Calculations on Au₃Zr₂Sc [Cmmm, No. 65] with r²SCAN yield an average volume of scandium atoms by Bader partitioning of 10.9 Å3, an average volume of zirconium atoms by Bader partitioning of 15.1 Å3 and an average volume of gold atoms by Bader partitioning of 26.0 Å3.
With r2SCAN+rVV10, we obtain for Np₃TlNa₂Te₆ [C2/m, No. 12] an average volume of sodium atoms by Bader partitioning of 10.8 Å3, an average volume of thallium atoms by Bader partitioning of 30.3 Å3, an average volume of neptunium atoms by Bader partitioning of 24.0 Å3 and an average volume of tellurium atoms by Bader partitioning of 47.4 Å3.